First-principles data

YNbO4 (I41/amd) by DFT-HSE06 => theoretical electronic band gap 5.8 eV [observed: YNbO4 (C2/c): band gap = 4.1 eV]
Cu2O (Pn-3m), +3% biaxial strain in the (111) plane, other dimensions held by DFT-HSE06 => theoretical electronic band gap 1.9 eV [observed: unstrained Cu2O (Pn-3m): band gap = 2.0 eV (bulk)]